First-principles data

## CuAl3 (P4/mmm)
PET-OMat-S (machine-learned potential) results
frequency of the lowest Γ-point optical mode (negative values denote imaginary frequencies): 90.09 cm⁻¹

## BaSrHfSnO6 (Pmmm), -1.6% uniaxial strain along [010]
DFT (PBEsol) results
direction-averaged hole mass m_h (harmonic mean): 1.145 mₑ

## O8Ti3V (Cm)
DFT-LDA results
magnetic moment per atom: 0.08 μ_B/atom

## hcp Ir (P63/mmc), +2% biaxial strain in the (0001) plane, other dimensions held
GFN1-xTB (tight binding) results
strain energy E_s: 18.45 meV per atom
mean biaxial stress (tension positive): 8.305 GPa